According to HSE06, an O vacancy holding one H (charge 0; as H on metal; the missing O was bonded to 2 In, 1 Ga and 1 Zn; nearest metals Ga at 2.1 Å, In at 2.2 Å, Zn at 2.3 Å, In at 2.3 Å and Zn at 3.3 Å) in am-InGaZnO4 (remark: not checked against measurements; a learned potential made the glass; the structure isn't a minimum in HSE06; it may ionize in a larger cell) has an energy of charge state q minus the mean energy of states q−1 and q+1 (q is never stable when positive) of 0.30 eV.
At the HSE06 level, an O vacancy holding one H (charge 0; as H on metal; the missing O was bonded to 1 In and 2 Ga; nearest metals In at 1.8 Å, Ga at 1.9 Å, Ga at 2.4 Å, Zn at 2.8 Å and In at 3.0 Å) in amorphous InGaZnO_x (In/Ga/Zn molar ratio 2/3/1) (remark: not checked against measurements; a learned potential made the glass) shows an energy of charge state q minus the mean energy of states q−1 and q+1 (q is never stable when positive) of 1.14 eV.
According to HSE06, an O vacancy holding one H (charge 0; as H on metal; the missing O was bonded to 3 Ga; nearest metals Ga at 1.7 Å, Ga at 1.9 Å, Ga at 2.5 Å, Ga at 3.3 Å and Ga at 3.3 Å) in amorphous Ga2O3 (remark: not checked against measurements; a learned potential made the glass) has an energy of charge state q minus the mean energy of states q−1 and q+1 (q is never stable when positive) of 0.65 eV.